Calculated properties

Q: What does GGA-PBEsol give for the (100) facet of francium tin iodide Fr2SnI4 (#139) (d_slab = 15.3 Å)?
A: The E_vac − E_CBM is 3.44 eV.

Q: What does LDA give for the (100) facet of AlBN2 (#115) (d_slab = 7.0 Å)?
A: The E_vac − E_CBM is 3.69 eV.

Q: What does HSE06 give for the (010) facet of beryllium zinc selenide BeZnSe2 (#26) (d_slab = 13.2 Å)?
A: The E_vac − E_CBM is 2.80 eV.

Task: estimate the TM result for the (001) surface of In2S2Se (C2/c) (6.0 Å film).
Answer: E_vac − E_CBM 4.50 eV

Task: estimate the r²SCAN+D3(BJ) result for a 2D slab of α-ZrI2 (4 ML).
Answer: E_vac − E_CBM 3.78 eV

Task: estimate the vdW-DF3-opt1 result for the (110) facet of indium aluminum selenide InAlSe2 (#2) (d_slab = 14.1 Å).
Answer: E_vac − E_CBM 4.14 eV

Q: What does GGA-PBEsol give for a 2D slab of Sb4SeTe5?
A: The E_vac − E_CBM is 4.39 eV.

Q: What does r²SCAN+rVV10 give for the (11-20) facet of indium nickel oxide InNiO3 (#161) (d_slab = 7.8 Å)?
A: The E_vac − E_CBM is 6.18 eV.